Calculated properties

Calculations on a complex of an O vacancy and a Cl-for-O substitution in monoclinic zirconium dioxide (charge +2, spin 1/2, on the O site with 3 Zr at a mean 2.09 Å and the O site with 3 Zr at a mean 2.09 Å, about C1 symmetry, nucleus: Zr with 6 O at 2.03 to 2.28 Å, 3.48 Å from the atom with the most spin) with HSE (remark: hardly checked against measurements for such a metal; the orbital term is left out, and may be large; the isotropic part lacks core polarization) yield an anisotropic component (A∥ − A<sub>iso</sub>)/2 of the ⁹¹Zr hyperfine tensor of -10.9 MHz. With PBEsol ΔSCF on r²SCAN+rVV10 geometries, we obtain for an N atom (in C4H13N2Si; bonded to 2 C and Si, and to Hf of the surface) of the adsorbed product of the step O-H* + SiH(NMe2)3 → O-SiH(NMe2)2* + HNMe2 on hydroxylated (-111) facet of m-HfO<sub>2</sub> bearing 2.3 terminal and 2.3 bridging OH groups plus 2.3 adsorbed H<sub>2</sub>O per nm² (at a coverage of 0.76/nm²) (remark: not checked against measurements; the product may have lower forms) a N 1s binding energy shift with respect to N bound to 2 C and one Si in gaseous tris(dimethylamino)silane of -0.15 eV. With HSE06-D3(BJ)//r²SCAN+rVV10, we obtain for the reaction SiCl4(g) → SiCl3* + Cl* (dissociative adsorption; SiCl3 goes to the Ge rest atom and Cl to the Ge adatom) at an adatom and the nearest rest atom (bare Ge and bare Ge) on clean Ge(111)-2×2 with adatoms (1.66 nm² cell) (remark: not checked against measurements) a reactant adsorption energy (negative if bound) of -0.67 eV and a ΔE<sub>rxn</sub> from the separated reactants to the product of -1.61 eV. With r²SCAN, we obtain for O interstitial at the (111) coherent twin boundary in platinum [Fm-3m, no. 225] (remark: not checked against measurements) a minimum segregation energy over the fault sites (E<sub>seg</sub> < 0 when bound) of -0.242 eV. Calculations on an In atom (bonded to 5 O; 3.95 Å from the defect) at an O vacancy (charge +2; the missing O was bonded to 2 In and 2 Ga; nearest metals In at 2.0 Å, Ga at 2.3 Å, Ga at 2.4 Å, In at 2.5 Å and In at 3.5 Å) in amorphous indium-gallium oxide (1:2 In:Ga) with r²SCAN (remark: such values missed their lab check, which had only other elements; a learned potential made the glass) yield an indium-115 quadrupolar coupling C_Q of 255 MHz and an asymmetry η<sub>Q</sub> of the quadrupole coupling tensor of 0.38. Calculations on the molecular N<sub>2</sub> interstitial defect in amorphous InGaO (In/Ga = 1/5) with HSE06 (relaxed in HSE06) (remark: a learned potential made the glass; not checked against measurements; a lower hop is often missed; one hop doesn't show how mobile it is) yield a std. dev. among sites neighboring voids of the lowest single-hop E<sub>a</sub> for N<sub>2</sub> migration (charge 0) of 0.78 eV. Calculations on the gas-phase ligand exchange SiF4 + AlI3 → SiF3I + AlFI2 with PBE0-D3(BJ)//ωB97X-D3(BJ) (remark: not checked against measurements; the saddle lies below the separated products) yield an enthalpy of activation at 298 K (singlet pathway, from separated reactants) of 38.4 kJ mol⁻¹. With r²SCAN-D4/SMD//B3LYP-D4 with 12 explicit outer waters, we obtain for the one-electron reduction of aqueous [Cu(C<sub>5</sub>H<sub>7</sub>O<sub>2</sub>)<sub>2</sub>(H<sub>2</sub>O)] to [Cu(C<sub>5</sub>H<sub>7</sub>O<sub>2</sub>)<sub>2</sub>]⁻ and H<sub>2</sub>O (ligand, in any protonation state: acetylacetonate) (remark: the method's mean absolute error on like measurements is 0.30 V) a standard reduction potential vs. SHE of -0.59 V.